Calculated properties

crystal, system, theory, remark, result
N dangling bond (backed by two Si) near the interface of Si3N4 on the polar faces of GaN, "2.4 Å into the amorphous Si3N4 from interface 2, the N face, (000-1), of GaN against Si3N4, total charge 0, reaction: N• + H2 → N-H + H", HSE, "one path at one site in one model; the released atom ends up bonded, not free; not checked against measurements", energy of the initial state relative to the neutral dangling bond alone and H2 in the gas 0.41 eV; energy of the transition state relative to the neutral dangling bond alone and H2 in the gas 1.35 eV; reaction energy from separated reactants to separated products 0.33 eV
a Si dangling bond (backed by three O) near the interface of nitrided SiO2 on Si(001), "5.8 Å into the amorphous SiO2 from interface 1, total charge 0, reaction: Si• + H2 → Si-H + H", RPBE, one path at one site in one model; the same calculation in HSE06 missed its lab check, energy of the initial state relative to the neutral dangling bond alone and H2 in the gas 0.90 eV; energy of the transition state relative to the neutral dangling bond alone and H2 in the gas 1.32 eV; energy of the final state relative to the neutral dangling bond alone and H2 in the gas 1.19 eV; reaction energy from separated reactants to separated products 0.71 eV
Si(110)/SiO2/HfO2 system, "Si dangling bond (backed by three Si, a centre of the Pb family) near the interface, 0.7 Å into the Si from interface 1, the upper (110) face of Si against SiO2, total charge 0, reaction: Si• + H2 → Si-H + H", r²SCAN, one path at one site in one model; the same calculation in HSE06 missed its lab check, energy of the initial state relative to the neutral dangling bond alone and H2 in the gas 0.17 eV; reaction energy from separated reactants to separated products 1.25 eV
SiO2 on Si0.75Ge0.25(110) strained to Si, "Si dangling bond (backed by three Si, a centre of the Pb family) near the interface, 0.9 Å into the Si0.75Ge0.25 from interface 1, total charge 0, reaction: Si• + H2 → Si-H + H", r²SCAN, "one path at one site in one model; the released atom ends up bonded, not free; the reactants have a lower arrangement; the same calculation in HSE06 missed its lab check", energy of the initial state relative to the neutral dangling bond alone and H2 in the gas 0.24 eV